First-principles data

At the DFT (PBE) level, a sheet of RuOCl2 (+2% biaxial strain in its plane) shows a lowest optical phonon at the zone centre (negative if imaginary) of 129.0 cm⁻¹.
According to MACE-MPA-0 (machine-learned potential), Ni$_{2}$Pt$_{2}$GeSi (P$\bar{6}$m2, #187) has a lowest optical phonon at the zone centre (negative if imaginary) of -115.1 cm⁻¹.
According to PET-OMat-S (machine-learned potential), LiAgS (Cmcm, #63) (remark: doubtful: it relaxed to a cell whose proportions differ from the given one's by over 8%) has a lowest optical phonon at the zone centre (negative if imaginary) of 35.92 cm⁻¹.
According to DFT (PBE), fluorite CaF$_{2}$ (biaxial ε$_{∥}$ = -1%, (001) plane) has a lowest optical phonon at the zone centre (negative if imaginary) of 239.0 cm⁻¹.
According to rigid-ion Morse (force field), SnGeO$_{4}$ (Cmmm, #65) (biaxial ε$_{∥}$ = +1%, (001) plane) has a lowest optical phonon at the zone centre (negative if imaginary) of 168.0 cm⁻¹.
At the rigid-ion Morse (force field) level, ZrMg$_{4}$GeO$_{8}$ (C2/m, #12) shows a lowest optical phonon at the zone centre (negative if imaginary) of 156.6 cm⁻¹.
At the DFT (PBE) level, SrC$_{2}$-I (+3% uniaxial deformation along [110]) shows a lowest optical phonon at the zone centre (negative if imaginary) of 139.0 cm⁻¹.
According to DFT (PBEsol), AlInAsP (Pmn2$_{1}$, #31) (same cell size and shape as InGaAsP) has a lowest optical phonon at the zone centre (negative if imaginary) of 61.02 cm⁻¹.
At the MACE-MPA-0 (machine-learned potential) level, Ag2Pd7Sn3 (P3m1) shows a lowest optical phonon at the zone centre (negative if imaginary) of 31.34 cm⁻¹.
At the PET-OMat-S (machine-learned potential) level, MnCrTl$_{2}$Cl$_{6}$ (P4/mmm, #123) shows a lowest optical phonon at the zone centre (negative if imaginary) of 20.42 cm⁻¹.
At the DFT (PBEsol) level, MoNbCSi (Pmm2, #25) shows a lowest optical phonon at the zone centre (negative if imaginary) of 114.0 cm⁻¹.
According to PET-OMAD-S (machine-learned potential), FeSeS (Pmn21) (-2.4% biaxial strain in the (100) plane) has a lowest optical phonon at the zone centre (negative if imaginary) of 170.0 cm⁻¹.
At the DFT (PBEsol) level, GaN shows a lowest optical phonon at the zone centre (negative if imaginary) of 136.6 cm⁻¹, a mean electronic relative permittivity of 5.906 and a long-wavelength refractive index (mean over directions) of 2.430. In experiments on it, the electronic permittivity is 5.35 (hexagonal, 298 K) and the refractive index is 2.3 (wurtzite, 300 K).
According to DFT (PBEsol), monoclinic KO$_{3}$Cl has a lowest optical phonon at the zone centre (negative if imaginary) of 52.81 cm⁻¹, a mean electronic relative permittivity of 2.314 and a long-wavelength refractive index (mean over directions) of 1.521. Experimentally, KO3Cl (P21/m) has a refractive index of 1.409 (monoclinic, at 589 nm, lower of two listed indices).
According to MACE-MPA-0 (machine-learned potential), AgSbTi$_{2}$O$_{6}$ (R3, #146) has a lowest optical phonon at the zone centre (negative if imaginary) of 81.21 cm⁻¹.
According to PET-OMAD-S (machine-learned potential), ScNbGa4 (F222) has a lowest optical phonon at the zone centre (negative if imaginary) of 34.10 cm⁻¹.
At the DFT (PBE) level, NaCl-type SnSe (biaxial ε$_{∥}$ = -1.2%, (110) plane) shows a lowest optical phonon at the zone centre (negative if imaginary) of -29.32 cm⁻¹.
At the MACE-MPA-0 (machine-learned potential) level, CdMgNa$_{2}$ (P6$_{3}$/mmc, #194) (+3% uniaxial deformation along [1$\bar{1}$00]) shows a lowest optical phonon at the zone centre (negative if imaginary) of 40.22 cm⁻¹.
At the DFT (PBE) level, pyrite-type PdSb$_{2}$ shows a lowest optical phonon at the zone centre (negative if imaginary) of 58.78 cm⁻¹.
According to PET-OMat-S (machine-learned potential), Ge3SSeTe (Imm2) has a lowest optical phonon at the zone centre (negative if imaginary) of -99.81 cm⁻¹.
At the SevenNet-0 (machine-learned potential) level, LaBiAl2O6 (P-3m1) shows a lowest optical phonon at the zone centre (negative if imaginary) of 70.47 cm⁻¹.
According to PET-OMat-S (machine-learned potential), BiNa$_{3}$O$_{4}$ (Cmmm, #65) has a lowest optical phonon at the zone centre (negative if imaginary) of 36.12 cm⁻¹.
According to MACE-MPA-0 (machine-learned potential), LaZn$_{2}$SbO$_{6}$ (R$\bar{3}$, #148) has a lowest optical phonon at the zone centre (negative if imaginary) of 77.23 cm⁻¹.
At the DFT (r2SCAN) level, Al$_{3}$Co (P4/mmm, #123) (biaxial ε$_{∥}$ = +2.4%, (001) plane) shows a lowest optical phonon at the zone centre (negative if imaginary) of 128.3 cm⁻¹.